DFT results

- tetragonal CoFeCaC2 in I-4m2, #119, (100) surface, slab thickness = 5.1 Å: r²SCAN density of states within about 0.2 eV of the Fermi energy 0.455 states/eV per atom
- CuPtNb, slab cut parallel to the (11-20) plane, thickness t ≈ 9 Å: GGA-PBEsol density of states within about 0.2 eV of the Fermi energy 0.900 states/eV per atom
- hexagonal Pt2IrY3Mg3 in P-62m, #189, (10-10) surface, slab thickness = 18.9 Å: GGA-PBEsol density of states within about 0.2 eV of the Fermi energy 0.692 states/eV per atom
- HfZrAg in P4/mmm, (110) surface, 6.8 Å film: r²SCAN+SOC density of states within about 0.2 eV of the Fermi energy 1.392 states/eV per atom
- rhombohedral AgPt3 in R-3m, #166, (11-20) surface, slab thickness = 5.5 Å: HISS density of states within about 0.2 eV of the Fermi energy 0.511 states/eV per atom
- tetragonal SnGaAg2Ba in P4/nmm, #129, (100) surface, slab thickness = 9.5 Å: r²SCAN density of states within about 0.2 eV of the Fermi energy 0.492 states/eV per atom
- Cu2SiTe3 in Imm2: r²SCAN+SOC density of states within about 0.2 eV of the Fermi energy 0.112 states/eV per atom
- Cr3N2, slab cut parallel to the (0001) plane, thickness ~7 Å, O replacing the outermost N atoms: BLYP density of states within about 0.2 eV of the Fermi energy 1.042 states/eV per atom
- rhombohedral AuSb in R-3m, #166: HSE density of states within about 0.2 eV of the Fermi energy 0.401 states/eV per atom, ⟨vF⟩ 10.81 10⁵ m/s
- tetragonal CrMo3Nb4 in P4/mmm, #123, (110) surface, slab thickness = 11.2 Å: GGA-PBEsol density of states within about 0.2 eV of the Fermi energy 0.919 states/eV per atom
- orthorhombic Pd3Te2 in Cmcm, #63: HSE density of states within about 0.2 eV of the Fermi energy 0.490 states/eV per atom
- rhombohedral GaPd2Ba in R-3m, #166, (11-20) surface, slab thickness = 4.4 Å: r²SCAN+SOC (remark: doubtful) density of states within about 0.2 eV of the Fermi energy 0.636 states/eV per atom
- orthorhombic Bi2SnIn2Ca in Pmc21, #26, (110) surface, slab thickness = 12.7 Å: GGA-PBEsol density of states within about 0.2 eV of the Fermi energy 0.354 states/eV per atom
- orthorhombic Zn9Ni2Hf3 in Immm, #71, (001) surface, slab thickness = 10.9 Å: r²SCAN density of states within about 0.2 eV of the Fermi energy 0.564 states/eV per atom
- tetragonal Sc5GeS4 in I4/m, #87, (100) surface, slab thickness = 8.2 Å: optB86b-vdW density of states within about 0.2 eV of the Fermi energy 0.479 states/eV per atom
- rhombohedral Al3Cu2Ni2 in R3m, #160: r²SCAN density of states within about 0.2 eV of the Fermi energy 0.502 states/eV per atom